Simulation summary

## monoclinic (P21/c) Hf0.5Zr0.5O2 with Gd on 12.5% and Ti on 6.25% of cation sites and compensating vacancies on 3.12% of O sites, stress-free, Hf13Zr13Gd4Ti2O62 SQS supercell, one configuration
HSE06 on r2SCAN+rVV10 geometries results
remark: not checked against measurements; the polar phase is strongly distorted; 4f levels left out
highest filled level relative to the polar Pca21 phase's (aligned at the anions): 0.00 eV
lowest empty level relative to the polar Pca21 phase's (aligned at the anions): 0.00 eV

## amorphous In-Ga-Zn oxide (In:Ga:Zn = 3:1:2), O atom (neighbours Ga at 1.87 Å (which has 4 O), In at 2.15 Å (5 O), In at 2.17 Å (5 O); 2.83 Å from the defect) at an O vacancy holding one H (charge +1; as H on metal; the missing O was bonded to 1 In, 1 Ga and 2 Zn; nearest metals Zn at 2.0 Å, Zn at 2.0 Å, In at 2.5 Å, Ga at 2.9 Å and Ga at 3.2 Å)
HSE06 ΔSCF on r2SCAN geometries results
remark: not checked against measurements; a learned potential made the glass; without the cell's charged background, about 0.2 eV higher per unit of positive charge
core-level O 1s binding-energy shift (relative to its element's mean in the defect-free film): 0.32 eV

## aqueous [Fe(C3H2O4)(H2O)4]⁺, octahedral, sextet, ligand bound by 2 carboxyl O; ligand, in any protonation state: malonate
B3LYP-D4/C-PCM with no outer waters results
highest harmonic wavenumber: 3807 cm-1

## clean GaN(10-10), reaction N2H4(g) → N2H3* + H* (dissociative adsorption; N2H3 goes to the Ga atom and H to the N atom) at two bonded surface atoms (bare Ga and bare N), 1.32 nm² cell
RPBE//r2SCAN+rVV10 results
remark: r2SCAN+rVV10 missed its lab check on barriers
activation barrier (from the adsorbed state): 0.62 eV
transition-state energy (relative to the separated reactants): -0.61 eV
reverse barrier: 1.56 eV

## TaCl5 adsorbed on fluorinated monoclinic HfO2(001), with 7.6 bridging F per nm², coverage 0.95 per nm², intact
RPBE-D3//r2SCAN+rVV10 results
remark: not checked against measurements; one of several forms of this termination; the surface is metastable, as it has a lower form
adsorption energy (negative if bound): -1.07 eV

## gaseous Se(OMe)2, name: dimethoxoselenium
binary-encounter-Bethe (BEB) theory on Hartree-Fock orbitals with an ωB97M-V threshold results
remark: not checked against measurements
peak total electron-impact ionization cross section: 12.1 Å²
electron energy at the peak of the ionization cross section: 80 eV

## YSi [Cmcm], 0.2 at% Y above stoichiometry
r2SCAN + dilute-defect thermodynamics results
remark: this method missed its lab check on diffusion in compounds; a lower path may exist
effective activation energy at 300 °C of diffusion by the Si vacancy, formation plus migration (along a): 4.52 eV
effective activation energy at 300 °C of diffusion by the Si antisite-vacancy pair, formation plus migration (along a): 11.37 eV
effective activation energy at 300 °C of diffusion by the divacancy, formation plus migration (along a): 5.47 eV
effective activation energy at 300 °C of diffusion by the Si interstitial, formation plus migration (along a): 6.16 eV

## AbbA BccB stacking configuration of a parallel InSe bilayer, biaxially strained by -2%, stacking written from the bottom layer up, anion sites capitalized
HSE06 on r2SCAN+rVV10 geometries results
remark: not checked against measurements
mean electrostatic potential at the upper layer's atoms minus the lower's: -5.5 mV

## reaction CH3C(CH2)C(CH3)CH3* → dmbd* + H* on Ru(10-11), dmbd: 2,3-dimethylbutadiene
r2SCAN+rVV10//rev-vdW-DF2 results
remark: the same calculation in rev-vdW-DF2 missed its lab check
activation barrier from the adsorbed reactant: 0.10 eV

## substitutional Ni on one Si site 4.4 Å below the Si-terminated (112) surface of tetragonal WSi2
BEEF-vdW on rescaled rev-vdW-DF2 geometries results
remark: the same calculation in rev-vdW-DF2 missed its lab check on pure metals
substitution energy (Ni taken from ferromagnetic solid Ni, Si returned to solid Si): 1.43 eV

## C_Si at the CoSi2(111) (Si-terminated)/TaN(0001) (WC-type, N-terminated) coincidence interface, 0.86 nm² of interface per solute atom, surface cell ratio 7:12, relative rotation 10.9°, residual TaN strain -2.2% / -2.2%
r²SCAN results
remark: not checked against measurements; an idealized interface, with no sites tried inside the TaN; a lower structure may exist; the clean interface may be only metastable
segregation energy from a substitutional site in bulk CoSi2 (negative if bound) (most stable site): -1.17 eV

## (0001)-oriented α-Al2O3 with a hydroxylated surface, 15.3 bridge-bonded OH per nm², reaction O-H* + RuCp2 → O-Ru(C5H5)* + CpH (first ligand exchange), A = 1.37 nm² per surface cell
rev-vdW-DF2//r2SCAN+rVV10 results
remark: r2SCAN+rVV10 missed its lab check on barriers; a lower path may exist
activation barrier (from the adsorbed state): 3.34 eV
transition-state energy (relative to the separated reactants): 2.64 eV
reverse barrier (from the adsorbed products): 0.12 eV